Task: estimate the RPBE//rev-vdW-DF2 result for cyclo-CCH(O)CH2CH2CHCH adsorbed on Ru(10-11) (remark: the same calculation in rev-vdW-DF2 missed its lab check).
Answer: formation energy relative to H2O(g), CH4(g) and H2(g) 7.25 eV

Task: estimate the HSE06-D3(BJ)//r²SCAN+rVV10 with a CCSD(T) cluster correction result for the etch step (*Si)(*SiF)2SiF + H2O(g) → (*Si)(*SiF)SiF(OH) + *SiHF (H2O breaking the Si-Si chain bond) on slab of Si(110) whose top-layer atoms are each capped with one F (A_cell = 1.25 nm²) (remark: not checked against measurements).
Answer: adsorption energy E_ads before reaction (negative = exothermic) -0.31 eV and energy of reaction (infinitely separated reactants to product) -0.12 eV

Task: estimate the DD-PBE0 result for interstitial H in amorphous In-Zn-O with an In/Zn atomic ratio of 1/2 (average over sites) (remark: a learned potential made the glass; not checked against measurements; leaves out levels buried in the valence band, so may be too shallow; some of its traps are shallow in r2SCAN, and may ionise in a larger cell).
Answer: filled Kohn-Sham defect level relative to the conduction band minimum (charge -1, as a hydroxyl beside two trapped electrons) -1.16 eV

Q: What does ωB97M-V//ωB97X-D3(BJ) give for the loss of Cl⁻ from CF2ClBr on gas-phase electron attachment to leave neutral CF2Br (remark: not checked against measurements)?
A: The thermochemical onset at 0 K is -0.10 eV.

Q: What does HSE06-D3(BJ)//r²SCAN+rVV10 give for the etch reaction CoCl2(s) + 2 C2H6(g) → Co(C2H5)2(g) + 2 HCl(g) of bulk solid phase of CoCl2 (space group R-3m) (remark: only r2SCAN+rVV10 has a lab check's verdict; another spin state is close in energy)?
A: The energy change of the overall reaction per etched atom is 6.59 eV.

Task: estimate the DD-RSH-CAM result for Pd on the Al site (PdAl) in AlN (aluminium nitride).
Answer: Pd–N nearest-neighbour bond length for charge +2 1.95 Å, Pd off-site displacement, q = +2 0.11 Å, Pd–N nearest-neighbour bond length for charge +1 1.98 Å, Pd off-site displacement, q = +1 0.08 Å, Pd–N nearest-neighbour bond length for charge 0 2.07 Å and Pd off-site displacement, q = 0 0.01 Å

Q: What does HSE06 + Boltzmann transport with a constant mean free path give for YRe4Si2 (space group P4_2/mnm, #136) (after r2SCAN structural relaxation) (remark: the same calculation in r2SCAN missed its lab check; so anisotropic that a polycrystal's value can lie far from the mean)?
A: The weak-field ordinary Hall coefficient at 295 K with the magnetic field along the a axis is 1.35 ×10⁻¹⁰ m³/C, the 295 K low-field ordinary Hall coefficient (B along c, electrons negative, holes positive) is 0.262 ×10⁻¹⁰ m³/C and the ordinary RH at 295 K (low-field limit, directional average, negative if electron-like) is 0.985 ×10⁻¹⁰ m³/C.

Task: estimate the PBEsol result for Mn at the Σ = 5 (210)[001] symmetric tilt grain boundary in bcc Mo (1.13 solute atoms/nm²) (remark: the same calculation in r2SCAN missed its lab check).
Answer: minimum segregation energy over all sites, relative to the most stable bulk Mo site (negative if bound) -0.88 eV

Task: estimate the r²SCAN+rVV10 result for an W(100) substrate with a pseudomorphic Pt coating (overlayer coverage Θ = 1 monolayer) (remark: the slab's magnetism may be an artefact).
Answer: Φ 5.52 eV, minimum first-layer–substrate W distance 2.65 Å, average Bader charge of the first-layer atoms -0.76 e, magnitude of the topmost atomic layer's Hirshfeld magnetic moment per atom (spin only) 0.01 μ_B and d-band centre of the outermost atomic layer, referenced to the Fermi energy -3.00 eV

Q: What does PBE0-D3(BJ)//ωB97X-D3(BJ) give for the loss of O⁻ from SeOCl2 on gas-phase electron attachment to leave neutral SeCl2 (remark: not checked against measurements)?
A: The thermochemical onset at 0 K is 2.28 eV.

Q: What does PBEsol ΔSCF on r²SCAN+rVV10 geometries give for a Ge atom (in GeH3; bonded to 3 H, and to 3 Cu of the surface) of reacted GeH4 (split into GeH3 (on Cu) and H (on Cu)) on bare Cu(111) (coverage 1.14 per nm²) (remark: its lab check passed, but had no case like this; a 3p hole stands in for the 3d one; other products may be lower)?
A: The Fermi-referenced Ge 3d5/2 XPS binding energy calibrated to a single measured peak is 29.34 eV.

Q: What does ωB97X-D3(BJ) give for gaseous MgClI (name: chloroiodomagnesium)?
A: The mode 1 harmonic frequency (4 modes sorted low to high) is 97 cm^-1, the mode 2 harmonic frequency (4 modes sorted low to high) is 97 cm^-1, the mode 3 harmonic frequency (4 modes sorted low to high) is 230 cm^-1 and the mode 4 harmonic frequency (4 modes sorted low to high) is 576 cm^-1.

Q: What does LAK on r²SCAN geometries give for an O atom (neighbours In at 2.06 Å (which has 4 O), In at 2.16 Å (5 O), Zn at 2.16 Å (4 O), In at 2.34 Å (6 O); 2.42 Å from the defect) at an O vacancy (charge +2; the missing O was bonded to 2 In and 2 Zn; nearest metals Zn at 1.9 Å, Zn at 2.3 Å, In at 2.3 Å, In at 3.0 Å and Zn at 3.3 Å) in amorphous InGaZnO4 of low density (4.75 g/cm³) (remark: such values missed their lab check; a learned potential made the glass; the structure isn't a minimum in HSE06; includes a lasting rearrangement of the glass)?
A: The C_Q (e²qQ/h) of ¹⁷O is 1.90 MHz and the quadrupolar asymmetry parameter ηQ is 0.61.

Q: What does r²SCAN-D4//ωB97X-D3(BJ) give for the gas-phase dissociative electron attachment e⁻ + Hf(OiPr)4 → Hf(OiPr)3⁻ + OiPr (remark: not checked against measurements)?
A: The thermochemical onset at 0 K is 4.73 eV.

Q: What does r²SCAN+rVV10//rev-vdW-DF2 give for an adlayer of TiCp on N/Ti-terminated TiN(100) (1.07 nm² cell) (remark: not checked against measurements; lies above a mixture of thinner and denser layers in rev-vdW-DF2; may be too high, as it was run without spin)?
A: The adsorbate formation energy averaged over the layer, 1.9 nm⁻², with chemical potentials set by Ti(s), CH4(g) and H2(g) is 5.14 eV.

Q: What does PBE0-D3(BJ)//ωB97X-D3(BJ) give for the unimolecular gas-phase decomposition of MoH(CO)3 to MoH(CO)2 + CO (remark: not checked against measurements)?
A: The bond strength (BDE, 0 K) is 1.65 eV.

Q: What does rev-vdW-DF2 give for Ti7Br16 (space group Pnnm) (remark: not checked against measurements; has imaginary modes; open d shells are described poorly without a U)?
A: The E_f (from solid Ti and Br₂ gas) is -1.4 eV/atom.

Q: What does PBEsol on r²SCAN geometries give for hydrogen interstitial at a coherent twin boundary (CTB) lying on (111) in C (carbon) (space group Fd-3m, #227) (charge state +1) (remark: not checked against measurements)?
A: The segregation energy at the lowest-energy site in the fault (negative = bound) is -0.234 eV.

Q: What does HSE06+rVV10 on r²SCAN+rVV10 geometries give for one Zr atom on suspended single-layer 1H-MoS2 with a vacancy cluster of one Mo plus its six nearest-neighbour S atoms (remark: not checked against measurements; the saddle is unconfirmed; may not be converged; the empty opening is metastable; leaving the opening costs more)?
A: The through-plane migration barrier across the sheet from the landing site is 0.23 eV.

Q: What does PBE0-D3(BJ)/SMD//B3LYP-D4 give for Si nitride Si-N bond cleavage by OH⁻ (Si(OH)2F-NHSiH3 cluster, aqueous phase) (with 3 extra explicit water molecules and 1 M etchant, via an associative route) (remark: this method missed its lab check)?
A: The Gibbs free energy of the fourth transition state (Si-N bond cleavage) relative to the separated reactants at 25 °C is 4.6 kJ/mol and the Gibbs free energy of the product complex relative to the separated reactants at 25 °C is -50.9 kJ/mol.

Task: estimate the DD-PBE0 on r²SCAN geometries result for an La atom inserted into amorphous SiOCN containing 11% H (energetically preferred site of each cell, arithmetic mean over cells) (remark: not checked against measurements; the glass is a bond-switching model).
Answer: (+/3+) CTL above the VBM 2.50 eV

Q: What does r²SCAN+rVV10 give for a polar o-phase (Pca21) ZrO2 (110) film with 8 layers of metal ions and vacuum on both sides (polar axis ∥ c, biaxial strain ε = -1.5%, uncapped) (remark: not checked against measurements)?
A: The average bond length d_avg in cation layer 1 from the surface (mean of both sides of the slab) is 2.069 Å, the average bond length d_avg in cation layer 2 from the surface (mean of both sides of the slab) is 2.131 Å, the average bond length d_avg in cation layer 3 from the surface (mean of both sides of the slab) is 2.134 Å and the average bond length d_avg in cation layer 4 from the surface (mean of both sides of the slab) is 2.137 Å.

Task: estimate the HSE06 on r²SCAN+rVV10 geometries result for rutile TiO2 with 2 Al for Ti and 1 O vacancy in 16 formula units (lowest arrangement found, (100) film clamped to the lattice of RuO2, space group P1) (remark: not checked against measurements; the rutile cell can't hold a distortion that may lower it).
Answer: calculated VBM–CBM gap 3.6 eV

Task: estimate the RPBE on rescaled r²SCAN geometries result for one S atom captured by the Si monovacancy in TiSi2 (titanium disilicide) (space group Fddd, #70) (remark: not checked against measurements).
Answer: common logarithm of the vacancy content per matrix atom that puts half of the S in S–vacancy complexes at 100 °C -65.1, common logarithm of the vacancy content per matrix atom that puts half of the S in S–vacancy complexes at 400 °C -36.1 and common logarithm of the vacancy content per matrix atom that puts half of the S in S–vacancy complexes at 800 °C -22.7